DFT results

We ran DFT-r2SCAN on AlTaO$_{4}$ (#30) and found that its high-frequency relative permittivity is 4.32, its ionic dielectric constant is 16.1, its refractive index is 2.08, its birefringence is 0.092, its sub-bandgap reflectance is 0.123 and its α$_{el}$ is 7.60 Å³ per formula unit.
When holes in Sr2SnBiP (P21/m) is calculated with HSE06 + SOC, the thermoelectric power at 600 K and a carrier density of 1e+18 cm⁻³ is 128 μV/K, the thermoelectric power at 600 K and a carrier density of 1e+19 cm⁻³ is 355 μV/K, the thermoelectric power at 600 K and a carrier density of 1e+20 cm⁻³ is 194 μV/K and the thermoelectric power at 600 K and a carrier density of 1e+21 cm⁻³ is 58 μV/K.
When SrCa$_{2}$MgF$_{8}$ (#10) is calculated with DFT-HSE06, the high-frequency relative permittivity is 2.10, the refractive index is 1.45, the birefringence is 0.006, the sub-bandgap reflectance is 0.034 and the α$_{el}$ is 10.2 Å³ per formula unit.
We ran DFT-r2SCAN on La2H4S (R-3m) (at 600 K) and found that its ω at 50% κ$_{ph}$ accumulation (100 nm grains) is 97 cm^-1 and its ω at 90% κ$_{ph}$ accumulation (100 nm grains) is 165 cm^-1.
We ran DFT-r2SCAN on LaMg$_{2}$H$_{7}$ (#92) (at 300 K) and found that its phonon frequency below which 50% of the heat is carried is 62 cm^-1 and its phonon frequency below which 90% of the heat is carried is 173 cm^-1.
We ran r2SCAN+rVV10 and r2SCAN on BaAg$_{2}$HfSe$_{4}$ (#23) and found that its elastic stiffness constant C$_{44}$ is 9.9 GPa, its elastic stiffness constant C$_{55}$ is 6.2 GPa and its elastic stiffness constant C$_{66}$ is 17.4 GPa.
We ran DFT-r2SCAN on Ca8N4Se (F-43m) and found that its highest polar LO phonon frequency is 458 cm^-1.
When La$_{2}$ScSbO$_{7}$ (#74) is calculated with DFT-r2SCAN, the calculated minimum direct band gap is 3.65 eV and the calculated band gap with SOC is 3.49 eV.